DFT results

## silicon, Ce(Si)
DD-RSH-CAM results
remark: not checked against measurements
highest stable defect charge state: 1 e
lowest stable defect charge state: -1 e

## FeSi-type ruthenium monosilicide, Sb(Si)
hybrid DFT (HSE06) results
remark: a further charge may be stable; this method missed its lab check
highest stable defect charge state: 1 e
lowest stable defect charge state: 0.00 e

## ordered Hf0.5Zr0.5O2 [Cmmm], Sb(Zr)
DD-RSH-CAM results
remark: this method missed its lab check
highest stable defect charge state: 1 e
lowest stable defect charge state: -1 e

## C-type yttrium oxide, P(O)
r2SCAN with HSE06 band edges results
remark: a further charge may be stable; this method missed its lab check
highest stable defect charge state: 5 e
lowest stable defect charge state: -1 e

## ordered Ge0.25Si0.75 [P-4m2], O(Ge), chemically ordered alloy
r2SCAN with HSE06 band edges results
remark: this method missed its lab check
highest stable defect charge state: 0.00 e
lowest stable defect charge state: -1 e

## gallium arsenide, F(As)
r2SCAN with HSE06 band edges results
remark: a further charge may be stable
highest stable defect charge state: 2 e
lowest stable defect charge state: 0.00 e

## 3R-molybdenum disulfide, Na(i)
r2SCAN+rVV10 with HSE06 band edges results
remark: a lower state may be missing
highest stable defect charge state: 1 e
lowest stable defect charge state: 0.00 e

## ferroelectric lithium niobate [R3c], Ru(Nb)
r2SCAN with HSE06 band edges results
remark: a further charge may be stable
highest stable defect charge state: 3 e
lowest stable defect charge state: -3 e

## zinc-blende Ge0.5Si0.5, Cu(Ge)
DD-RSH-CAM results
remark: a further charge may be stable; this method missed its lab check
highest stable defect charge state: 0.00 e
lowest stable defect charge state: -2 e

## HfSiO4 [I41/amd], Ru on Hf's site
DD-RSH-CAM results
highest stable defect charge state: 2 e
lowest stable defect charge state: -4 e

## 3C-silicon carbide, Gd(Si)
hybrid DFT (HSE06) results
remark: a further charge may be stable; not checked against measurements
highest stable defect charge state: 1 e
lowest stable defect charge state: -1 e

## beta-silicon nitride, H(N), 2c site, 3-fold coordinated by silicon, average site–Si distance 1.73 Å
DD-RSH-CAM results
highest stable defect charge state: 2 e

## 2H-tungsten disulfide, vanadium-for-W substitution
r2SCAN+rVV10 with HSE06 band edges results
remark: a further charge may be stable; this method missed its lab check
highest stable defect charge state: 0.00 e
lowest stable defect charge state: -1 e

## alpha-quartz GeO2 [P3121], interstitial As
r2SCAN with HSE06 band edges results
remark: a lower state may be missing; a charge may not be stable; the carriers may be the host's own
highest stable defect charge state: 5 e

## Al7BN8 [Cm], vanadium-for-Al substitution, ordered alloy, Wyckoff position 4b, coordinated by 4 N at an average distance of 1.90 Å
r2SCAN with HSE06 band edges results
remark: this method missed its lab check
highest stable defect charge state: 2 e

## germanium, Br(Ge)
DD-RSH-CAM results
remark: a further charge may be stable; this method missed its lab check
highest stable defect charge state: 1 e